Computed values

We ran one-shot HSE06 on r2SCAN+rVV10 orbitals and geometries on an unsupported 8-cation-layer slab model of the (0001) surface of α-Al2O3 (corundum, R-3c) (indices for (a, b, c) = (4.8, 4.8, 13.0) Å, 1 H2O(ads) per 20 Å² on each side) (remark: not checked against measurements) and found that its energy with respect to the bulk α phase (corundum, R-3c) and gas-phase H2O at 0 K is 77.6 meV per cation.